First-principles data

crystal  space group  case  method  remark  result
sapphire (Al₂O₃)  -  zinc-nitrogen pair (Zn_Al–N_O), charge +1, spin 1/2, about C1 symmetry, nucleus: O with 4 Al at 1.85 to 2.01 Å, 2.59 Å from the atom with the most spin  r²SCAN on HSE06 geometries  this charge is never the stable one  quadrupole coupling eQVzz/h of ¹⁷O 1.98 MHz; net spin on the atom (in its Voronoi cell) 0.050 electrons
MgO  Fm3̄m  sodium-nitrogen pair (Na_Mg–N_O), charge 0, spin 1, about C2v symmetry, nucleus: O with 6 Mg at 2.09 to 2.13 Å, 2.92 Å from the atom with the most spin, mean of 4 alike  r²SCAN on HSE06 geometries  -  quadrupole coupling eQVzz/h of ¹⁷O 0.56 MHz; net spin on the atom (in its Voronoi cell) 0.040 electrons
hexagonal La₂O₃  P3̄m1  cobalt-on-lanthanum substitution (Co_La), charge -2, spin 1, about C1 symmetry, nucleus: O with 1 Co at 1.91 Å and 3 La at 2.39 to 2.43 Å, 1.91 Å from the atom with the most spin, mean of 2 alike  r²SCAN on HSE06 geometries  -  quadrupole coupling eQVzz/h of ¹⁷O -2.31 MHz; net spin on the atom (in its Voronoi cell) 0.030 electrons
B4 ZnO  -  sulfur-copper pair (S_O–Cu_Zn), charge +2, spin 1/2, about C1 symmetry, nucleus: O with 4 Zn at 1.94 to 1.99 Å, 5.43 Å from the atom with the most spin  r²SCAN on HSE06 geometries  -  quadrupole coupling eQVzz/h of ¹⁷O -0.79 MHz; net spin on the atom (in its Voronoi cell) 0.018 electrons
cubic Y₂O₃  Ia3̄  nitrogen-nitrogen pair (N_O–N_O), charge +2, spin 1, about C2 symmetry, nucleus: O with 4 Y at 2.22 to 2.35 Å, 3.03 Å from the atom with the most spin, mean of 2 alike  PBEsol on HSE06 geometries  the sign means little, as η is near 1  quadrupole coupling eQVzz/h of ¹⁷O 0.50 MHz
baddeleyite-type HfO₂  -  tantalum-strontium pair (Ta_Hf–Sr_Hf), charge -2, spin 1/2, about C1 symmetry, nucleus: O with 3 Hf at 2.06 to 2.33 Å and 1 Ta at 2.29 Å, 2.29 Å from the atom with the most spin  r²SCAN on HSE06 geometries  the sign means little, as η is near 1  quadrupole coupling eQVzz/h of ¹⁷O 1.20 MHz
rutile (TiO₂)  -  palladium-on-titanium substitution (Pd_Ti), charge -1, spin 1/2, about D2h symmetry, nucleus: O with 2 Ti at 1.86 to 1.87 Å and 1 Pd at 2.11 Å, 2.11 Å from the atom with the most spin, mean of 2 alike  r²SCAN on HSE06 geometries  -  quadrupole coupling eQVzz/h of ¹⁷O -3.39 MHz; net spin on the atom (in its Voronoi cell) 0.074 electrons
β-Ga₂O₃  -  silicon-carbon pair (Si_Ga–C_O), charge 0, spin 1/2, on the Ga site with 4 O at a mean 1.84 Å and the O site with 3 Ga at a mean 1.87 Å, about C1 symmetry, nucleus: O with 1 Si at 1.68 Å and 2 Ga at 2.05 to 2.15 Å, 2.81 Å from the atom with the most spin  r²SCAN on HSE06 geometries  -  quadrupole coupling eQVzz/h of ¹⁷O -3.05 MHz; net spin on the atom (in its Voronoi cell) 0.015 electrons